Calculated properties

Si (Fd-3m), C substituting for Si at the vacancy-type Frank partial dislocation, Burgers vector 1/3⟨111⟩, line along ⟨110⟩, fault plane (111), core structure: 5/7 ring, with every atom fourfold, one defect per 15.4 Å of line; DFT (r2SCAN) (remark: this method missed its lab check); defect–dislocation interaction energy, attraction counted as positive, Fermi energy 0.15 eV above the valence band edge 1.70 eV; defect–dislocation interaction energy, attraction counted as positive, Fermi energy 0.54 eV above the valence band edge 1.70 eV
the gas-phase protolysis RhCl(CO)2 + HBr → RhBr(CO)2 + HCl; PBE0-D3(BJ)//ωB97X-D3(BJ) (remark: the same calculation in ωB97M-V missed its lab check on transition metals' reaction enthalpies); enthalpy of reaction at 298 K -19.1 kJ/mol
SiC (F-43m), nitrogen on the carbon sublattice at the C-core 90° Shockley partial dislocation, Burgers vector 1/6⟨112⟩, line along ⟨110⟩, glide plane (111), core structure: glide set, with the double-period reconstruction, one defect per 12.3 Å of line; DFT (r2SCAN) (remark: this method missed its lab check in Si); binding energy to the dislocation in charge state +1 (positive = attractive) 0.46 eV
CuCl(110) surface, reaction Cu* + Cl* + Htfac(g) → Cu vacancy + Cu(tfac)(g) + HCl(g) (tfac = trifluoroacetylacetonate) at a top Cu atom (originally bonded to 3 Cl), surface unit cell of 1.60 nm²; RPBE//r2SCAN+rVV10 (remark: r2SCAN+rVV10 missed its lab check on which materials etch; the whole slab distorted, so it may not be the real surface); energy change of the overall reaction per etched atom 1.87 eV
a-In-Zn-O (cation ratio In:Zn = 1:2), Zn atom (bonded to 4 O; 3.94 Å from the defect) at an O vacancy with one H 2.4 Å away (charge -1; as H on metal; the missing O was bonded to 2 In and 2 Zn; the metals nearest to the vacant site are In at 1.8 Å, Zn at 2.2 Å, In at 2.4 Å, Zn at 2.4 Å and Zn at 3.5 Å); LAK on r2SCAN geometries (remark: such values missed their lab check; a learned potential made the glass; it may ionize in a larger cell; metals trap two of the electrons, and in HSE06 such forms are almost never as stable as charge +1); nuclear quadrupole coupling constant C_Q of ⁶⁷Zn -11.6 MHz
GaN, (Zn_Ga–Mg_Ga) defect complex, charge 0, spin 1, about Cs symmetry, nucleus: N with 3 Ga at 1.92 to 1.94 Å and 1 Zn at 2.01 Å, 3.22 Å from the atom with the most spin, mean of 2 alike; hybrid DFT (HSE06) (remark: probably depends on the cell's size; the sign means little, as η is near 1); ¹⁴N nuclear quadrupole coupling constant 0.41 MHz; asymmetry parameter of the electric-field-gradient (EFG) tensor 0.96
ZnTe (111) surface (F-43m), step-cut slab, t = 21.2 Å, 2D cell parameters 8.65 Å, 8.65 Å and 60°; DFT (r2SCAN) (remark: may depend on the slab's thickness; may be a surface state); ionization potential, lower of its 2 distinct values 4.92 eV; ionization potential, higher of its 2 distinct values 5.76 eV
a-In-Ga-O (cation ratio In:Ga = 1:1), Ga atom (bonded to 4 O at 1.82 to 1.91 Å) (the highest in coupling of 3 such), sample 6, generated by quenching, no defect introduced; LAK on r2SCAN geometries (remark: such values missed their lab check; a learned potential made the glass); ⁷¹Ga quadrupolar coupling constant C_Q 16.7 MHz
reaction Co(iPr-amd)2* → Co(iPr-amd)* + iPr-amd* on Co/Si-terminated CoSi(100), iPr-amd: N,N'-diisopropylacetamidinate; optB88-vdW//rev-vdW-DF2 (remark: the same calculation in rev-vdW-DF2 missed its lab check; close to its periodic image, so may depend on the cell's size; no saddle was found on the path); barrier along the proposed path, relative to the adsorbed reactant 0.00 eV; maximum energy along the proposed reaction path, relative to the gas-phase reactant -4.43 eV
amorphous Al2O3 bearing 7.2 OH groups per square nanometer, Ti atom (in Cl3Ti; bonded to 3 Cl, and to O of the surface) of the adsorbed product of the step O-H* + TiCl4 → O-TiCl3* + HCl, θ = 0.90 nm⁻²; PBEsol ΔSCF on r2SCAN+rVV10 geometries (remark: its lab check passed, but had no case like this; one small patch, and a learned potential made the glass; the surface is metastable, as it has a lower form; its calibration, in a metal, may not carry over; the product may have lower forms; less sure, as electrons probably drifted into a level that the hole pulls down; less sure for a transition metal in a compound); Ti 2p3/2 BE (vs. E_vac of the adsorbate-free surface, one-point calibration to experiment) 462.45 eV
hydroxylated α-cristobalite SiO2(101) with 4.9 single silanols per nm², reaction O-SbCl2* + Te(SiMe3)2 → O-SbCl(Te(SiMe3))* + SiMe3Cl (ligand swap with a co-reactant; following O-H* + SbCl3 → O-SbCl2* + HCl; the grafted Sb is bonded to one O of the surface), surface cell area 1.63 nm²; RPBE//r2SCAN+rVV10 (remark: not checked against measurements); energy barrier measured from the adsorbed state 0.95 eV; transition-state energy relative to the separated reactants 1.26 eV; reverse activation barrier measured from the adsorbed final state 1.20 eV; max(Ej − Ei) over all states i and later states j of the reaction path, including the desorbed state 1.26 eV
amorphous InGaZnO_x (In/Ga/Zn molar ratio 1/2/1), O atom (of those within 4 Å) whose 1s level changes most at an O vacancy holding one H (charge +1); HSE06 ΔSCF on r2SCAN geometries (remark: not checked against measurements; a learned potential made the glass; without the cell's charged background, about 0.2 eV higher per unit of positive charge; some sites include a lasting rearrangement of the glass); mean O 1s binding energy of 24 sites minus that of all O atoms in the defect-free film 0.26 eV; shift in O 1s core-electron binding energy (ΔCEBE) from the O average of the film without defects, minimum of 24 sites -0.92 eV; ΔBE(O 1s) relative to the O mean in the defect-free film (max of 24 sites) 1.16 eV; relative O 1s binding energy (O mean in the defect-free film set to zero), mean across the 5 sites with 2 Ga + 1 Zn coordination 0.28 eV; relative O 1s binding energy (O mean in the defect-free film set to zero), mean across the 3 sites with 2 In + 1 Ga coordination 0.11 eV; O 1s BE shift vs. the defect-free film's O mean (average of the 3 sites with 1 In, 1 Ga, and 1 Zn nearest neighbors) 0.27 eV
conversion of HCl and Se(GeH3)(GeH2OH) to SeH(GeH3) and GeH2Cl(OH) in an aqueous medium, pure water as a continuum only, non-dissociated solutes at 1 mol/L; ωB97M-V/SMD//B3LYP-D4 (remark: checked against only a few measurements); change in Gibbs energy on reaction at 25 °C -24.9 kJ/mol; electronic reaction energy -17.4 kJ/mol
vacuum-separated ZrO2 (100) slab containing 6 cation planes and constructed from the non-centrosymmetric orthorhombic structure (space group Pca2_1), polarization along c, HCl adsorbed on both sides, 2 per side per 26 Å² surface cell; one-shot HSE06 on r2SCAN+rVV10 orbitals and geometries (remark: not checked against measurements; the bare film is only metastable); ΔE per adsorbed HCl with respect to the clean film (negative when adsorption is favored) -1.110 eV
amorphous In-Ga oxide (In:Ga = 1:5), Ga atom (bonded to 6 O at 1.95 to 2.15 Å), defect-free, quenched sample 8; LAK on r2SCAN geometries (remark: such values missed their lab check; a learned potential made the glass); ⁷¹Ga quadrupolar coupling constant C_Q -7.6 MHz
silver-doped tetragonal ZrO2 (space group P42/nmc) with Ag on 6.25% of its cation sites and compensating vacancies on 4.69% of its O sites, cell and ions relaxed to zero stress, single Zr30Ag2O61 SQS cell; DFT (r2SCAN) (remark: the same calculation in r2SCAN+rVV10 missed its lab check; the tetragonal cell has distorted in this method); energy relative to the m-phase 18.3 meV per formula unit